r²SCAN+D3(BJ) run on InAs (P42/mnm), point defect H_i^×, 32-atom simulation cell, In-rich chemical potentials (remark: doubtful) finished: formation energy E_f = 1.2 eV
DFT-r2SCAN run on HgGa2S2Se2 (C2), point defect V_Ga^× (site 2 of 2), calculated in a cell of 35 atoms finished: net μ_spin per cell = 1 μB, maximum local spin moment = 0.325 μB
DFT-r2SCAN run on Be4B (P4/nmm), neutral B vacancy, 40-atom cell finished: mean radial displacement of the defect's first coordination shell (positive outward) = 0.050 Å, largest displacement magnitude among host-lattice atoms = 0.143 Å
MACE-MPA-0 (machine-learned potential) run on ZrTaO4 (P21/c) finished: V/N = 13 A^3/atom